According to LAK on r2SCAN geometries, a Zn atom (bonded to 4 O; 2.45 Å from the defect) at interstitial H (charge -1; as a hydroxyl; nearest metals Ga at 2.4 Å, Zn at 2.4 Å, Zn at 2.8 Å, Zn at 3.0 Å and Zn at 3.1 Å) in a-Ga-Zn-O (cation ratio Ga:Zn = 1:5) (remark: such values missed their lab check; a learned potential made the glass; metals trap two of the electrons, and in HSE06 such forms are almost never as stable as charge +1; includes a lasting rearrangement of the glass) has a C_Q(⁶⁷Zn) of 19.2 MHz. At the RPBE + transition-state theory with a kT/h prefactor level, a Si dangling bond (backed by two Si and one O) near the interface of Al2O3 on Si(001) (0.6 Å into the Si from interface 2, the lower (001) face of Si against Al2O3, total charge 0, reaction: Si-H → H in one of that atom's back bonds) (remark: one path at one site in one model; the same calculation in HSE06 missed its lab check) shows a base-10 logarithm of the zero-point-corrected forward rate in s⁻¹ at 125 °C of -10.7 and a base-10 logarithm of the zero-point-corrected forward rate in s⁻¹ at 400 °C of -0.8.